Calculated properties

BaCe2O4 (Pnma) by r²SCAN+U -> electric field gradient V<sub>zz</sub> at Ba -4.53 ×10²¹ V/m², EFG asymmetry parameter η at the Ba site 0.93, Ba quadrupolar coupling magnitude 25.9 MHz, max. NQR freq. (Ba) 14.7 MHz
CH3N4NaO2 (P21/c) by r²SCAN+rVV10 -> average net Bader charge per Na atom 0.89 e, average net Bader charge per C atom 1.86 e, average net Bader charge per O atom -1.30 e, average net Bader charge per N atom -0.48 e, average net Bader charge per H atom 0.59 e